DFT results

* Lu3MgO [Pm-3m, no. 221], in the unit cell of MgLa3O: r2SCAN mean density of states in a window of roughly ±0.2 eV centred on E_F 0.706 states/eV per atom, direction-averaged ω_p 3.327 eV, mean ρ_0 × λ over crystal directions 19.30 10⁻¹⁶ Ω m²
* monoclinic barium bismuthate [C2/m, no. 12]: PBEsol mean density of states in a window of roughly ±0.2 eV centred on E_F 0.056 states/eV per atom
* Au3Cu [Cmmm, no. 65]: r2SCAN mean density of states in a window of roughly ±0.2 eV centred on E_F 0.284 states/eV per atom, mean Fermi speed 11.43 10⁵ m/s, direction-averaged ω_p 8.480 eV, mean ρ_0 × λ over crystal directions 8.950 10⁻¹⁶ Ω m²
* Ni2In3 [P-3m1], +1.6% uniaxial strain along [11-20]: mBEEF mean density of states in a window of roughly ±0.2 eV centred on E_F 0.319 states/eV per atom
* AsMnS4 [C2/m, no. 12]: LDA mean density of states in a window of roughly ±0.2 eV centred on E_F 0.189 states/eV per atom, spin polarisation near the Fermi level -25.20 %, isotropic shear modulus μ (Hill approximation) 29.63 GPa, Hill-averaged Young's modulus 73.78 GPa, maximum site-projected spin moment 2.538 Bohr magnetons, Poisson's ratio from the Hill-averaged bulk and shear moduli 0.245
* AgGa2Ge5 [Fmmm, no. 69]: HSE06 (remark: doubtful: it relaxed to a cell whose proportions differ from the given one's by over 8%) mean density of states in a window of roughly ±0.2 eV centred on E_F 0.317 states/eV per atom
* SrCuSi [P63/mmc]: HSE03 mean density of states in a window of roughly ±0.2 eV centred on E_F 0.482 states/eV per atom
* Cu2InSb2 [P-3m1, no. 164], in the unit cell of Zn2InSb2: OFR2 mean density of states in a window of roughly ±0.2 eV centred on E_F 0.471 states/eV per atom
* Al2Lu6O [Fm-3m, no. 225]: r²SCAN+rVV10 mean density of states in a window of roughly ±0.2 eV centred on E_F 0.788 states/eV per atom
* MgNZr3 [Pmmm, no. 47], P = 4 GPa: PBEsol mean density of states in a window of roughly ±0.2 eV centred on E_F 0.593 states/eV per atom
* Ba5In [P4/mmm, no. 123], +1.2% isotropic strain within the (100) plane: r2SCAN mean density of states in a window of roughly ±0.2 eV centred on E_F 1.426 states/eV per atom, strain energy 1.173 meV atom⁻¹, avg. in-plane stress (+ = tension) 0.291 GPa
* AsSc4Se3 [Cmmm, no. 65], +3% biaxial strain parallel to (001), zero out-of-plane strain: HSE06 mean density of states in a window of roughly ±0.2 eV centred on E_F 0.419 states/eV per atom, strain energy 21.44 meV atom⁻¹, avg. in-plane stress (+ = tension) 5.292 GPa